Calculated properties

compound & system & method & remark & result \\
\hline
F interstitial in amorphous Ga-Zn-O (Ga:Zn = 1:5) & site where it relaxes to a fluoride ion in the -1 charge state, d(F–Ga) = 2.00 Å, d(F–Zn) = 2.04, 2.30 Å, EF = EC, μ_F = ½E(F2) & HSE & a learned potential made the glass; not checked against measurements; one site in one model & charged-state formation energy (q = -1) -3.66 eV \\
amorphous SiO2 with 4.1 F per nm² & N atom (in C8H24MoN4; bonded to 2 C and Mo; one of 3 alike) of reacted Mo(NMe2)4 (inserted into a surface Si-O bond), coverage 0.69 per nm² & PBEsol ΔSCF on r2SCAN+rVV10 geometries & its lab check passed, but had no case like this; one small patch, and a learned potential made the glass; the surface is metastable, as it has a lower form; other products may be lower & BE(N 1s) relative to E_vac of the surface prior to adsorption (single-line experimental calibration) 403.34 eV \\
m-zirconium dioxide & silicon–silicon defect pair (Si(Zr)–Si(Zr)), charge 0, C1 symmetry, local vibrational mode: the highest of 3 & HSE06 at r2SCAN's lattice & its lab check passed, but had no case like this & harmonic vibrational frequency (72-site supercell, single k-point) 945 cm-1 \\
intermediate of the gas-phase reaction Hf(CH3O)(MeCp)2(CH3) + HOSiH2OSiH2OH → Hf(OSiH2OSiH2OH)(CH3O)(MeCp)2 + CH4 & singlet, whose only reacting bonds are the old H-O and the new H-C, off the path; path: direct proton transfer from the second OH; second reactant: a molecular model of a pair of neighbouring silanols; surface modeled: silica & ωB97X-D3(BJ) & - & length of the Hf–C bond that is cleaved in the reaction 4.48 Å; Mayer bond index of the Hf-C bond that the reaction cleaves 0.02; H-O distance (shorter bond that the reaction breaks) 0.98 Å; H-O Mayer bond order (shorter bond that the reaction breaks) 0.87; H-O distance (longer bond that the reaction breaks) 2.69 Å; H-O Mayer bond order (longer bond that the reaction breaks) 0.00 \\
a-In–Ga–Zn–O with cation ratio In:Ga:Zn = 1:3:2 & O atom (bonded to 2 In and 2 Ga; 2.86 Å from the defect) at interstitial H (charge +1; as a hydroxyl; nearest metals Ga at 2.5 Å, Ga at 2.5 Å, Ga at 3.3 Å, Zn at 3.4 Å and Ga at 3.5 Å) & HSE06 on r2SCAN geometries & such values missed their lab check; a learned potential made the glass & C_Q(¹⁷O) -1.90 MHz \\
the gas-phase dissociative ionization e⁻ + Pd(MeCp)(allyl) → Pd(allyl)⁺ + MeCp + 2 e⁻ & - & ωB97M-V//ωB97X-D3(BJ) & not checked against measurements & reaction threshold energy from thermochemistry at 0 K 9.31 eV \\
MgO (magnesium oxide) & rhenium substitutional on magnesium (Re(Mg)), q = -1, defect density 1×10²⁰ cm⁻³, without phonon-carrier scattering & r2SCAN + T-matrix and Boltzmann transport & this method missed its lab check on dopants that give free carriers; the defect's scattering is probably a little low & phonon heat conductivity at a temperature of 200 K 42.5 W/m·K; phonon heat conductivity at a temperature of 400 K 26.0 W/m·K; phonon heat conductivity at a temperature of 600 K 18.0 W/m·K \\
amorphous Ga-Zn mixed oxide with a molar Ga-to-Zn ratio of 1:2 & O atom (bonded to 1 Ga and 2 Zn; 3.43 Å from the defect) at interstitial H (charge -1; as H on metal; nearest metals Zn at 1.7 Å, Ga at 1.8 Å, Ga at 2.7 Å, Zn at 2.8 Å and Zn at 3.0 Å) & LAK on r2SCAN geometries & such values missed their lab check; a learned potential made the glass; usually not the lowest form at this charge; includes a lasting rearrangement of the glass; the sign means little, as η is near 1 & C_Q(¹⁷O) 2.74 MHz \\
the reaction Ir(EtCp)(chd)* → Ir(chd)* + (EtCp)* on Ir(211) & chd: 1,3-cyclohexadiene & rev-vdW-DF2 & this method missed its lab check; an adsorbate's ring lies on the surface, and has nearly left its metal & ETS − EIS, with the adsorbed reactant as initial state 0.11 eV \\
monoclinic HfO2(-111) bearing 2.3 terminal OH and 2.3 bridging OH per nm² (hydroxylated) & reaction O-H* + SnBr4 → O-SnBr3* + HBr (first ligand exchange), cell area 1.31 nm² & transition-state theory on HSE06-D3(BJ)//r2SCAN+rVV10 & r2SCAN+rVV10 missed its lab check on barriers; a lower path may exist; the products lie above the transition state & log10 of the rate constant of crossing the barrier from an intermediate in s⁻¹, 100 °C -1.7; log10 of the rate constant of crossing the barrier from an intermediate in s⁻¹, 200 °C 1.4; log10 of the rate constant of crossing the barrier from an intermediate in s⁻¹, 300 °C 3.4; log10 of the rate constant of crossing the barrier from an intermediate in s⁻¹, 400 °C 4.8 \\
amorphous In-Ga mixed oxide with a molar In-to-Ga ratio of 2:1 & O atom (neighbours In at 2.09 Å (which has 5 O), In at 2.10 Å (5 O), In at 2.23 Å (6 O); 2.7 Å from the defect) at an O vacancy holding one H (charge +1; as H on metal; the missing O was bonded to 2 In and 1 Ga; nearest metals Ga at 2.0 Å, In at 2.1 Å, In at 2.2 Å, In at 3.4 Å and In at 3.6 Å) & LAK on r2SCAN geometries & such values missed their lab check; a learned potential made the glass; includes a lasting rearrangement of the glass & C_Q(¹⁷O) 4.77 MHz; electric-field-gradient (EFG) asymmetry η 0.77 \\
amorphous In-Ga-Zn oxide (In:Ga:Zn = 2:3:1) & Ga atom (bonded to 4 O; 3.41 Å from the defect) at interstitial H (charge +1; as a hydroxyl; nearest metals Ga at 2.4 Å, Ga at 2.6 Å, In at 2.7 Å, Ga at 2.8 Å and Ga at 3.0 Å) & r²SCAN & not checked against measurements; a learned potential made the glass; without the cell's charged background, about 0.2 eV higher per unit of positive charge; with the core hole its sign may differ & initial-state Ga 1s core-level binding energy shift relative to the Ga average in the defect-free film 0.34 eV; ΔEB(Ga 1s, initial state) with respect to the same site in the defect-free cell 0.03 eV \\